crystal	symmetry	system	method	remark	⁹¹Zr principal hyperfine coupling constant of smallest magnitude [MHz]	⁹¹Zr hyperfine interaction tensor eigenvalue of second-largest magnitude [MHz]	⁹¹Zr principal hyperfine coupling constant of largest magnitude [MHz]
ordered Hf0.5Zr0.5O2	Pc, monoclinic	aluminum substitutional on zirconium complexed with an aluminum substitutional on hafnium, polar orthorhombic phase, Hf and Zr in alternate (001) planes, charge -1, spin 1/2, about C1 symmetry, nucleus: Zr with 7 O at 2.01 to 2.40 Å, 2.4 Å from the atom with the most spin	HSE06	this charge is never the stable one; the isotropic part is numerically unsure by about 3 MHz; the isotropic part lacks core polarization	5.11	5.73	6.10
monoclinic ZrO2	P21/c	Y on Zr's site next to interstitial H, charge -1, spin 1/2, about C1 symmetry, nucleus: Zr with 7 O at 2.05 to 2.29 Å, 5.7 Å from the atom with the most spin	HSE06	hardly checked against measurements for such a metal; this charge is never the stable one; much of the isotropic part may be the PAW potential's error; the isotropic part is numerically unsure by about 3 MHz; the orbital term is left out, and may be large; the isotropic part lacks core polarization	-5.23	-6.19	-6.60